Simulation summary

crystal; case; theory; remark; work function with the adsorbate [eV]
bare (110) face of RuAl; intact adsorbed CF, areal coverage of 1.00 per square nanometer; r2SCAN on r2SCAN+rVV10 geometries; at best metastable, as a reacted form is lower; 4.89
pristine Mo(110); reacted HexSH (split into C6H13S (on Mo) and H (on Mo)), areal coverage of 0.89 per square nanometer; r2SCAN on r2SCAN+rVV10 geometries; other products may be lower; 3.63
Ru(0001) surface with a 1/4 ML p(2×2) oxygen adlayer in hcp hollow sites; adsorbed product of the step HfCl4 → HfCl3* + Cl*, areal coverage of 0.99 per square nanometer; r2SCAN on r2SCAN+rVV10 geometries; the product may have lower forms; 5.75
pristine W(110); intact adsorbed HfCl4, areal coverage of 0.88 per square nanometer; r2SCAN on r2SCAN+rVV10 geometries; -; 5.15
pristine Cu(111); intact adsorbed acetic acid, areal coverage of 1.14 per square nanometer; r2SCAN on r2SCAN+rVV10 geometries; -; 3.79
bare Rh(111); intact adsorbed TiCl4, coverage 1.01 per nm²; r2SCAN on r2SCAN+rVV10 geometries; -; 4.94
TiN(111), with a full layer of NH in the places of the next N; adsorbed product of the step N-H* + SiMe3(NMe2) → N-SiMe3* + HNMe2, coverage 1.08 per nm²; r2SCAN on r2SCAN+rVV10 geometries; "an idealized termination; the product may have lower forms"; 2.88
bare Al(111); adsorbed atomic F, coverage 0.91 per nm²; r2SCAN on r2SCAN+rVV10 geometries; -; 4.52